DFT results

## ZnSiN2(100)/SiB3(110) stack
r2SCAN+rVV10 with HSE06 band edges results
E_v(ZnSiN2) - E_v(SiB3): -1.55 eV
E_c(ZnSiN2) - E_c(SiB3): 1.15 eV

## P63/mmc K3As(0001) on F-43m GaAs(110)
r2SCAN+rVV10 with HSE06 band edges results
E_v(K3As) - E_v(GaAs): 0.911 eV
E_c(K3As) - E_c(GaAs): 0.334 eV

## Ba2ZrS4(001)/Si(100) stack, fit 3
r2SCAN+rVV10 with HSE06 band edges results
E_v(Ba2ZrS4) - E_v(Si): -1.60 eV
E_c(Ba2ZrS4) - E_c(Si): -1.35 eV

## HgCdTe2(112) [zincblende (110)]/BaAgSb(10-12) stack
r2SCAN+rVV10 with HSE06 band edges results
E_v(HgCdTe2) - E_v(BaAgSb): -0.800 eV
E_c(HgCdTe2) - E_c(BaAgSb): -0.722 eV